Simulation summary

| formula | space group | case | theory | calculated largest gap near EF [eV] | calculated HOMO-LUMO gap [eV] |
|---|---|---|---|---|---|
| Ga4Te2SeS | - | sheet | rSCAN | 1.912 | 1.912 |
| ordered Cs0.5Rb0.5O3Cl | R3m | V(Cl) (q = 0) defect (site 1 of 2), calculated in a cell of 30 atoms | PBE+D3(BJ) | 2.695 | 1.232 |